formula & symmetry & method & result \\
\hline
CaIr(BO$_3$)$_2$ & R$\bar{3}$ & DFT (r2SCAN) & u$_{rms}$ of Ca along c at 298 K 0.075 Å; 298 K rms displacement ⟨u_⊥c²⟩^(1/2) of calcium atoms 0.083 Å; u$_{rms}$ of Ir along c at 298 K 0.066 Å; 298 K rms displacement ⟨u_⊥c²⟩^(1/2) of iridium atoms 0.054 Å; u$_{rms}$ of B along c at 298 K 0.081 Å; 298 K rms displacement ⟨u_⊥c²⟩^(1/2) of boron atoms 0.069 Å \\
SrSn3Se4 & Pm & r2SCAN+rVV10 & u$_{rms}$(Se) along a at 298 K 0.120 Å; RMS atomic displacement (Se, b axis, 298 K) 0.105 Å; u$_{rms}$ of Se along c at 298 K 0.113 Å \\
Mn$_2$P$_2$S$_7$ & C2 & DFT (r2SCAN) & u$_{rms}$(S) along a at 298 K 0.134 Å; RMS atomic displacement (S, b axis, 298 K) 0.129 Å; u$_{rms}$ of S along c at 298 K 0.129 Å \\
SrAg$_2$SnS$_4$ & I222 & DFT (r2SCAN) & u$_{rms}$(Ag) along a at 298 K 0.131 Å; RMS atomic displacement (Ag, b axis, 298 K) 0.163 Å; u$_{rms}$ of Ag along c at 298 K 0.179 Å; u$_{rms}$(Sr) along a at 298 K 0.155 Å; RMS atomic displacement (Sr, b axis, 298 K) 0.149 Å; u$_{rms}$ of Sr along c at 298 K 0.115 Å \\
FeZr$_2$S$_4$ & Cm & DFT (r2SCAN) & u$_{rms}$(S) along a at 298 K 0.081 Å; RMS atomic displacement (S, b axis, 298 K) 0.081 Å; u$_{rms}$ of S along c at 298 K 0.081 Å \\
Cu2HgSiTe2Se2 & Fmm2 & r2SCAN+rVV10 & u$_{rms}$(Cu) along a at 298 K 0.134 Å; RMS atomic displacement (Cu, b axis, 298 K) 0.138 Å; u$_{rms}$ of Cu along c at 298 K 0.144 Å; u$_{rms}$(Hg) along a at 298 K 0.211 Å; RMS atomic displacement (Hg, b axis, 298 K) 0.131 Å; u$_{rms}$ of Hg along c at 298 K 0.159 Å \\
Cu$_2$FeAsO$_6$ & P1 & r2SCAN+U & u$_{rms}$(Cu) along a at 298 K 0.066 Å; RMS atomic displacement (Cu, b axis, 298 K) 0.072 Å; u$_{rms}$ of Cu along c at 298 K 0.069 Å; u$_{rms}$(Fe) along a at 298 K 0.068 Å; RMS atomic displacement (Fe, b axis, 298 K) 0.072 Å; u$_{rms}$ of Fe along c at 298 K 0.067 Å \\
BaCu$_2$SnSeS$_3$ & P1 & r2SCAN+rVV10 & u$_{rms}$(Ba) along a at 298 K 0.116 Å; RMS atomic displacement (Ba, b axis, 298 K) 0.113 Å; u$_{rms}$ of Ba along c at 298 K 0.127 Å; u$_{rms}$(Cu) along a at 298 K 0.153 Å; RMS atomic displacement (Cu, b axis, 298 K) 0.154 Å; u$_{rms}$ of Cu along c at 298 K 0.126 Å \\
SbOF3 & P212121 & DFT (r2SCAN) & u$_{rms}$(F) along a at 298 K 0.128 Å; RMS atomic displacement (F, b axis, 298 K) 0.124 Å; u$_{rms}$ of F along c at 298 K 0.122 Å \\
HAsTeO$_5$ & P2$_1$/c & r2SCAN+rVV10 & u$_{rms}$(Te) along a at 298 K 0.091 Å; RMS atomic displacement (Te, b axis, 298 K) 0.084 Å; u$_{rms}$ of Te along c at 298 K 0.087 Å; u$_{rms}$(O) along a at 298 K 0.123 Å; RMS atomic displacement (O, b axis, 298 K) 0.116 Å; u$_{rms}$ of O along c at 298 K 0.113 Å \\
CsAs$_4$F$_{13}$ & I$\bar{4}$ & DFT (r2SCAN) & u$_{rms}$ of Cs along c at 298 K 0.146 Å; 298 K rms displacement ⟨u_⊥c²⟩^(1/2) of cesium atoms 0.212 Å; u$_{rms}$ of As along c at 298 K 0.166 Å; 298 K rms displacement ⟨u_⊥c²⟩^(1/2) of arsenic atoms 0.155 Å; u$_{rms}$ of F along c at 298 K 0.202 Å; 298 K rms displacement ⟨u_⊥c²⟩^(1/2) of fluorine atoms 0.202 Å \\
RhF4 & Fdd2 & DFT (r2SCAN) & u$_{rms}$(Rh) along a at 298 K 0.084 Å; RMS atomic displacement (Rh, b axis, 298 K) 0.081 Å; u$_{rms}$ of Rh along c at 298 K 0.100 Å; u$_{rms}$(F) along a at 298 K 0.123 Å; RMS atomic displacement (F, b axis, 298 K) 0.119 Å; u$_{rms}$ of F along c at 298 K 0.123 Å \\
Cu2ZnGeTe2S2 & C2 & DFT (r2SCAN) & u$_{rms}$(Cu) along a at 298 K 0.120 Å; RMS atomic displacement (Cu, b axis, 298 K) 0.125 Å; u$_{rms}$ of Cu along c at 298 K 0.123 Å; u$_{rms}$(Zn) along a at 298 K 0.114 Å; RMS atomic displacement (Zn, b axis, 298 K) 0.112 Å; u$_{rms}$ of Zn along c at 298 K 0.111 Å \\
AgSc(SeO$_4$)$_2$ & C2/m & DFT (r2SCAN) & u$_{rms}$(Ag) along a at 298 K 0.168 Å; RMS atomic displacement (Ag, b axis, 298 K) 0.227 Å; u$_{rms}$ of Ag along c at 298 K 0.127 Å; u$_{rms}$(Sc) along a at 298 K 0.098 Å; RMS atomic displacement (Sc, b axis, 298 K) 0.086 Å; u$_{rms}$ of Sc along c at 298 K 0.118 Å \\
Ag2CdSnTe2Se2 & Fmm2 & r2SCAN+rVV10 & u$_{rms}$(Ag) along a at 298 K 0.229 Å; RMS atomic displacement (Ag, b axis, 298 K) 0.204 Å; u$_{rms}$ of Ag along c at 298 K 0.225 Å; u$_{rms}$(Cd) along a at 298 K 0.164 Å; RMS atomic displacement (Cd, b axis, 298 K) 0.162 Å; u$_{rms}$ of Cd along c at 298 K 0.178 Å \\
CoV$_5$O$_{12}$ & P1 & r2SCAN+U & u$_{rms}$(O) along a at 298 K 0.112 Å; RMS atomic displacement (O, b axis, 298 K) 0.118 Å; u$_{rms}$ of O along c at 298 K 0.119 Å \\
Cu2HgSiTeS3 & Cm & DFT (r2SCAN) & RMS atomic displacement (Si, b axis, 298 K) 0.092 Å; RMS atomic displacement (Te, b axis, 298 K) 0.106 Å \\
MgGaAlTe$_2$Se$_2$ & C2 & r2SCAN+rVV10 & u$_{rms}$(Mg) along a at 298 K 0.118 Å; RMS atomic displacement (Mg, b axis, 298 K) 0.141 Å; u$_{rms}$ of Mg along c at 298 K 0.126 Å; u$_{rms}$(Ga) along a at 298 K 0.110 Å; RMS atomic displacement (Ga, b axis, 298 K) 0.112 Å; u$_{rms}$ of Ga along c at 298 K 0.109 Å \\
CuMnGaSe3 & Cm & DFT (r2SCAN) & u$_{rms}$(Cu) along a at 298 K 0.144 Å; RMS atomic displacement (Cu, b axis, 298 K) 0.133 Å; u$_{rms}$ of Cu along c at 298 K 0.142 Å; u$_{rms}$(Mn) along a at 298 K 0.118 Å; RMS atomic displacement (Mn, b axis, 298 K) 0.131 Å; u$_{rms}$ of Mn along c at 298 K 0.118 Å \\
Ag$_3$NSeO$_3$ & R3c & DFT (r2SCAN) & u$_{rms}$ of Ag along c at 298 K 0.158 Å; 298 K rms displacement ⟨u_⊥c²⟩^(1/2) of silver atoms 0.159 Å; u$_{rms}$ of N along c at 298 K 0.122 Å; 298 K rms displacement ⟨u_⊥c²⟩^(1/2) of nitrogen atoms 0.137 Å; u$_{rms}$ of Se along c at 298 K 0.117 Å; 298 K rms displacement ⟨u_⊥c²⟩^(1/2) of selenium atoms 0.108 Å \\
Ag$_2$Al$_2$Te$_3$Se & C2 & r2SCAN+rVV10 & u$_{rms}$(Te) along a at 298 K 0.131 Å; RMS atomic displacement (Te, b axis, 298 K) 0.122 Å; u$_{rms}$ of Te along c at 298 K 0.119 Å; u$_{rms}$(Se) along a at 298 K 0.111 Å; RMS atomic displacement (Se, b axis, 298 K) 0.119 Å; u$_{rms}$ of Se along c at 298 K 0.124 Å \\